DFT results

We ran r2SCAN-L on CsRbInBiI6 in F-43m, no. 216 (remark: doubtful: the cell and its end members may not have kept one structure) and found that its energy of mixing from Cs2InBiI6 and Rb2InBiI6 in the Fm-3m structure is 0.058 meV/atom.